First-principles data

Within r²SCAN+rVV10, cubic TlPb3Se4 in Pm-3m, #221 is found to have a density of 8.33 g/cm³, an energy above competing phases of 18 meV/atom, a cohesive energy of 3.38 eV/atom and a states at Fermi level of 0.25 per eV per atom.
tetragonal AgZn2AlS4 in I-4, #82 was studied in r²SCAN, where its density equals 4.01 g/cm³, its energy above competing phases equals 24 meV/atom and its cohesive energy equals 3.58 eV/atom.
boron carbide (B13C2) was studied in r²SCAN, where its density equals 2.46 g/cm³, its energy above competing phases equals -8 meV/atom, its cohesive energy equals 6.45 eV/atom and its states at Fermi level equals 0.22 per eV per atom. In experiments on B6.5C (alloy, R-3m), the density is 2.44 g/cm³ (X-ray).
monoclinic Ag2CdGeTe2Se2 in C2, #5 was studied in r²SCAN, where its density equals 5.76 g/cm³, its energy above competing phases equals 19 meV/atom and its cohesive energy equals 2.82 eV/atom.
SbAs3Te6 in Cm was studied in r²SCAN+D4, where its density equals 6.01 g/cm³ and its energy above competing phases equals 11 meV/atom.
Within GGA-PBEsol, rhombohedral Li4YAs2 in R-3m, #166 is found to have a density of 3.84 g/cm³, an energy above competing phases of 9 meV/atom and a states at Fermi level of 0.25 per eV per atom.
N-Nb2O5 in C2/m, #12 was studied in r²SCAN+rVV10, where its density equals 4.49 g/cm³, its energy above competing phases equals 26 meV/atom and its cohesive energy equals 6.88 eV/atom. As measured, Nb2O5 (phase not stated) has a density of 4.47 g/cm³ (given as specific gravity) and a cohesive energy of 6.79 eV per atom.
Within GGA-PBEsol, CsCl-type MgRh in Pm-3m, #221 is found to have a density of 7.21 g/cm³, an energy above competing phases of -37 meV/atom and a states at Fermi level of 0.57 per eV per atom.
Within r²SCAN, monoclinic ordered CuGaSe1.5S0.5 in C2, #5 is found to have a density of 5.30 g/cm³, an energy above competing phases of 4 meV/atom and a cohesive energy of 3.61 eV/atom.
In4PS8 in F-43m was studied in r²SCAN, where its density equals 4.20 g/cm³, its energy above competing phases equals 221 meV/atom, its cohesive energy equals 3.26 eV/atom and its states at Fermi level equals 0.11 per eV per atom.
monoclinic HfS3 in P21/m, #11 was studied in r²SCAN+rVV10, where its density equals 5.58 g/cm³, its energy above competing phases equals -39 meV/atom and its cohesive energy equals 5.37 eV/atom. As measured, it has a density of 5.7 g/cm³.
cubic Sn4As3 in I-43d, #220 was studied in r²SCAN+rVV10, where its density equals 6.83 g/cm³, its energy above competing phases equals 169 meV/atom, its cohesive energy equals 3.21 eV/atom and its states at Fermi level equals 0.58 per eV per atom.